C2H12Cl4N6Zn (space group P-1, #2) by r2SCAN+rVV10 shifted to the HSE06 gap => n (λ = 589 nm, E at 25° to a) 1.63, 589 nm refractive index for polarization 22° off the c-axis 1.66, refractive index at 589 nm in a direction 11° from the b axis 1.71
Nd3RuO7 (space group Amm2, #38) by r2SCAN shifted to the HSE06 gap => refractive index at 589 nm for light polarized along a 2.42, refractive index along the b axis at 589 nm 2.44, refractive index nc at 589 nm 2.40
SrAg2O4 (space group I4_1/a, #88) by r2SCAN shifted to the HSE06 gap => RI at 589 nm (polarization ⊥ c) 2.58, refractive index nc at 589 nm 3.06
CsKTe5 (space group Cm, #8) by r2SCAN+rVV10 shifted to the HSE06 gap => index of refraction at 589 nm approximately perpendicular to the bc-plane 2.12, refractive index along the b axis at 589 nm 4.73, 589 nm refractive index for polarization 9° off the c-axis 4.98
CuPO3 (space group R-3, #148) by r2SCAN shifted to the HSE06 gap => RI at 589 nm (polarization ⊥ c) 1.67, refractive index nc at 589 nm 1.71
P2O3 (space group P21/c) by r2SCAN+rVV10 shifted to the HSE06 gap => RI at 589 nm (close to the ab-plane normal) 1.77, refractive index along the b axis at 589 nm 1.87, n (λ = 589 nm, E at 6° to a) 1.91
NiMn4O8 (space group C2/m, #12) by r2SCAN+U shifted to the HSE06 gap => n (λ = 589 nm, E at 10° to a) 2.15, RI at 589 nm (close to the ab-plane normal) 2.39, refractive index along the b axis at 589 nm 2.53
Rb2PdCl4 (space group P4/mmm, #123) by r2SCAN+rVV10 shifted to the HSE06 gap => RI at 589 nm (polarization ⊥ c) 1.80, refractive index nc at 589 nm 1.59 [experiment: refractive index 1.715 (at 589 nm, in the basal plane), refractive index 1.533 (at 589 nm, along c)]
Sc4N2S3 (space group C2/m, #12) by r2SCAN shifted to the HSE06 gap => 589 nm refractive index for polarization 23° off the c-axis 2.69, n (λ = 589 nm, E at 15° to a) 2.74, refractive index along the b axis at 589 nm 2.76
Rb2Ag2TiSe4 (space group C222) by r2SCAN+rVV10 shifted to the HSE06 gap => refractive index at 589 nm for light polarized along a 2.59, refractive index along the b axis at 589 nm 2.56, refractive index nc at 589 nm 2.56
LaPS4 (space group P2_1/m, #11) by r2SCAN+rVV10 shifted to the HSE06 gap => 589 nm refractive index for polarization 6° off the c-axis 2.32, refractive index along the b axis at 589 nm 2.40, index of refraction at 589 nm approximately perpendicular to the bc-plane 2.48
Mg5FeO6 (space group C2/m, #12) by r2SCAN+U shifted to the HSE06 gap => refractive index along the b axis at 589 nm 1.80, n (λ = 589 nm, E at 34° to a) 1.80, 589 nm refractive index for polarization 54° off the c-axis 1.81
C16H14N4O (space group P21) by r2SCAN+rVV10 shifted to the HSE06 gap => refractive index along the b axis at 589 nm 1.72, 589 nm refractive index for polarization 30° off the c-axis 1.76, n (λ = 589 nm, E at 36° to a) 1.88
GdRhBr6 (space group C2, #5) by r2SCAN+rVV10 shifted to the HSE06 gap => 589 nm refractive index for polarization 31° off the c-axis 2.22, n (λ = 589 nm, E at 12° to a) 2.27, refractive index along the b axis at 589 nm 2.27
GeRuTe (space group P21/c) by r2SCAN shifted to the HSE06 gap => n (λ = 589 nm, E at 13° to a) 4.24, 589 nm refractive index for polarization 15° off the c-axis 4.69, refractive index along the b axis at 589 nm 4.98
C2H12MoN6O4 (space group P2_1/m, #11) by r2SCAN+rVV10 shifted to the HSE06 gap => n (λ = 589 nm, E at 40° to a) 1.69, 589 nm refractive index for polarization 48° off the c-axis 1.72, refractive index along the b axis at 589 nm 1.79